DFT results

1. (1 0 -2) Pd5Se4 surface in P21/c, monoclinic, slab: large: the study of adsorption in BEEF-vdW (on RPBE's structures) spread of the adsorption energy of C over BEEF-vdW's ensemble 0.30 eV, spread of the adsorption energy of CH3 over BEEF-vdW's ensemble 0.12 eV, spread of the adsorption energy of C less that of CH3 over BEEF-vdW's ensemble 0.36 eV
2. (0 0 1) WSi surface in P4/nmm, tetragonal, slab: large: the study of adsorption in BEEF-vdW (on RPBE's structures) spread of the adsorption energy of C over BEEF-vdW's ensemble 0.22 eV, spread of the adsorption energy of O over BEEF-vdW's ensemble 0.26 eV, spread of the adsorption energy of C less that of O over BEEF-vdW's ensemble 0.35 eV
3. SmIrIn in P-62m, (11-21) surface: the study of adsorption in BEEF-vdW (on RPBE's structures) spread of the adsorption energy of C over BEEF-vdW's ensemble 0.40 eV
4. (0001) Ta3Pt3WSe6S8 surface in P-3, trigonal: the study of adsorption in BEEF-vdW (on RPBE's structures) spread of the adsorption energy of C over BEEF-vdW's ensemble 0.26 eV, spread of the adsorption energy of CH3 over BEEF-vdW's ensemble 0.13 eV, spread of the adsorption energy of C less that of CH3 over BEEF-vdW's ensemble 0.30 eV